Simulation summary

1. LiMgPdPb (F-43m): MACE-MPA-0 (machine-learned potential) ΔE_f -0.4 eV per atom
2. LiNbRhGa (F-43m): MACE-MPA-0 (machine-learned potential) bulk elastic modulus 176 GPa
3. Ti7In4 (R-3m): MACE-MPA-0 (machine-learned potential) ΔE_f -0.1 eV per atom
4. Sc4BiS3 (I4/mmm), -1% uniaxial strain along [110]: GGA-PBEsol electronic density of states near the Fermi level (within about 0.2 eV) 0.466 states/eV per atom, strain energy per atom 0.604 meV atom⁻¹, uniaxial stress σ (positive in tension) -0.949 GPa
5. LaInS2 (R-3m), P = 0.5 GPa: HSE unit-cell parameter a 4.230 Å, lattice constant c 22.23 Å, crystallographic density D_x 4.597 g cm⁻³, mean NN distance 2.982 Å, shortest In nearest-neighbour distance 3.262 Å, longest In–X distance (X = first-shell neighbor) 3.262 Å
6. BaGe7P10 (P1): PET-MAD-S 1.6+D3(BJ) (machine-learned potential) ΔE_f -0.2 eV per atom
7. BaRh3Cu2 (P6/mmm): TM electronic density of states near the Fermi level (within about 0.2 eV) 1.152 states/eV per atom
8. Sn3S2Te4 (P3m1), +1.5% uniaxial strain along [11-20]: vdW-DF-C09 electronic density of states near the Fermi level (within about 0.2 eV) 0.409 states/eV per atom